formula & symmetry & functional & formation energy from the elements [eV/atom] \\
\hline
FePd9 & P-6m2 & PET-OMat-S (machine-learned potential) & 0.0 \\
orthorhombic Au$_2$CNa$_4$Te & Amm2, #38 & DFT (PBEsol) & 0.0 \\
cubic AgAuCuSn & F$\bar{4}$3m, #216 & DFT-LDA & 0.0 \\
LuYOsMg & F-43m & DFT (PBE) & -0.1 \\